Simulation summary

Task: estimate the PET-OMAD-S (machine-learned potential) result for intermetallic Ru2PtPdNi4 in Pmm2 (+2% biaxial strain in the (010) plane).
Answer: strain energy per atom 8.776 meV atom⁻¹ and half-trace of the in-plane stress tensor (compression negative) 5.508 GPa